{"formula": "BaGa₂O₄", "sg": "No. 9", "case": "Al replacing Ga (Al_Ga) (site 1 of 2), 1 in 8", "xc": "PBEsol", "ΔE_sub [eV]": -2.68}
{"formula": "δ-Pd₂Al₃", "case": "Ir replacing Al (Ir_Al) (6-fold site), 1 in 18", "xc": "PBEsol", "ΔE_sub [eV]": 2.65}
{"formula": "Hg₂ZnSTe₂", "sg": "No. 119", "case": "Cl replacing S (Cl_S), 1 in 5", "xc": "r²SCAN", "remark": "doubtful", "ΔE_sub [eV]": -0.24}
{"formula": "Ti₃NbGe₈", "sg": "No. 21", "case": "W replacing Ti (W_Ti) (site 2 of 2), 1 in 6", "xc": "PBEsol", "ΔE_sub [eV]": 1.83}
{"formula": "Ti₅Mo₃C₂N₂", "sg": "No. 5", "case": "B replacing C (B_C) (next to 3 Mo and 3 Ti), 1 in 6", "xc": "r²SCAN", "ΔE_sub [eV]": 0.69}
{"formula": "CrSnO2", "sg": "P63/mmc", "case": "Pb substituting for Sn, 1 in 8", "xc": "HSE06", "remark": "doubtful: it includes the strain energy of another functional's geometry", "ΔE_sub [eV]": 0.34}
{"formula": "Ti5Al2C2N", "sg": "R-3m", "case": "Sn substituting for Ti (next to 3 C), 1 in 20", "xc": "r²SCAN", "ΔE_sub [eV]": 4.30}
{"formula": "Ag₂AlTe₃", "sg": "No. 9", "case": "Cl replacing Te (Cl_Te) (site 3 of 3), 1 in 18", "xc": "WC", "remark": "doubtful: it includes the strain energy of another functional's geometry", "ΔE_sub [eV]": -1.22}
{"formula": "InAl₉Sb₁₀", "sg": "No. 1", "case": "Sn replacing Al (Sn_Al) (site 9 of 9), 1 in 18", "xc": "PBEsol", "ΔE_sub [eV]": 0.98}
{"formula": "MgSnPAs", "sg": "No. 24", "case": "Bi replacing Sn (Bi_Sn), 1 in 8", "xc": "LAK", "remark": "doubtful: it includes the strain energy of another functional's geometry", "ΔE_sub [eV]": 1.42}
{"formula": "Mg₃BN₃", "sg": "No. 123", "case": "Sc replacing Mg (Sc_Mg) (4-fold site), 1 in 24", "xc": "HSE06", "ΔE_sub [eV]": -1.58}
{"formula": "Ti4MoRu3", "sg": "P4/mmm", "case": "Nb substituting for Ti (next to 8 Ru), 1 in 16", "xc": "PET-OMAD-S (machine-learned potential)", "ΔE_sub [eV]": 0.83}
{"formula": "LiIrBi₂O₆", "sg": "No. 146", "case": "Si replacing Bi (Si_Bi) (site 2 of 2), 1 in 6", "xc": "BLYP", "remark": "doubtful: it includes the strain energy of another functional's geometry", "ΔE_sub [eV]": -1.71}
{"formula": "Sr₂CaPbSe₄", "sg": "No. 10", "case": "Al replacing Pb (Al_Pb), 1 in 4", "xc": "PBEsol", "remark": "doubtful", "ΔE_sub [eV]": 1.06}
{"formula": "Ga₆N₃As₂Sb", "sg": "No. 8", "case": "Ge replacing Ga (Ge_Ga) (site 4 of 6), 1 in 18", "xc": "PBEsol", "ΔE_sub [eV]": 0.42}
{"formula": "TiAu2", "sg": "I4/mmm", "case": "Mn substituting for Ti, 1 in 9", "xc": "r²SCAN", "ΔE_sub [eV]": 0.55}